Computed values

According to PET-OMat-S (machine-learned potential), Ru2CuAl3 (Amm2) (remark: doubtful: it relaxed to a cell whose proportions differ from the given one's by over 8%) has a volume of 13.8 Å³/atom.
According to RS-DDH, rhombohedral KNbO3 (R3m) (+1% (10-10) biaxial strain) has a calculated smallest direct gap of 4.770 eV.
According to DFT (PBEsol), Cu3AlGa2S6 (C2/m) (remark: doubtful) has a static permittivity of 12.5.
At the DFT (PBEsol) level, Y2PtGa3 (Cm) shows a lowest optical phonon at the zone centre (negative if imaginary) of 85.24 cm⁻¹, an electron-phonon coupling constant λ of 0.418 and an electrons' mean free path at 300 K of 5.400 nm.
At the DFT-LDA level, MgAl2Se4 (I-42m) shows a volume of 23.9 Å³/atom.
According to BEEF-vdW, SnMgSe2 (P6_3mc) (remark: doubtful: the differences between the cells may be largely numerical noise or rounding; without LO-TO splitting) has a top optical phonon of 293 cm-1.
According to rev-vdW-DF2, AlBN2 (Cm) (+1% biaxial strain in the (100) plane, other dimensions held) has a calculated smallest direct gap of 3.388 eV.
According to r²SCAN+rVV10, CoGe2 (Pnnm) (keeping the IrGe2 lattice) has a calculated band gap of 0.00 eV. When unstrained CoGe2 (phase not stated) is measured, the band gap is 0 eV (metallic, no gap).
At the PBE0-1/3 level, In7AlSb8 (R3m) shows a calculated smallest direct gap of 1.416 eV.
At the MVS level, IrNiCu (P3m1) (on the lattice of CoNiCu) shows a density of states within about 0.2 eV of the Fermi level of 0.713 states/eV per atom, a mean Fermi velocity of 4.512 10⁵ m/s, a spin polarisation near the Fermi level of -49.90 % and a largest spin moment on one atom of 0.700 μB.
At the PET-OMat-S (machine-learned potential) level, Al6BP7 (R3m) shows a shear modulus (Hill average) of 47.87 GPa, a Young's modulus (Hill average) of 121.3 GPa, an elastic constant C11 of 151.0 GPa, an elastic constant C12 of 54.93 GPa, an elastic constant C13 of 46.46 GPa and an elastic constant C33 of 187.5 GPa.
At the OFR2 level, MnAu2Ga (Fm-3m) (keeping the MnCu2Ga lattice) shows a net moment of 0.85 μB/atom.